{"compound": "amorphous InGaZnO4 cooled from the melt at 3 K/ps", "system": "O atom (bonded to 2 In and 2 Zn; 3.41 Å from the defect) at interstitial H (charge +1; as a hydroxyl; nearest metals Zn at 2.4 Å, In at 2.6 Å, In at 2.7 Å, Zn at 2.9 Å and Zn at 3.0 Å)", "method": "HSE06 on r²SCAN geometries", "remark": "such values missed their lab check; a learned potential made the glass", "¹⁷O quadrupolar coupling constant C_Q [MHz]": 2.10}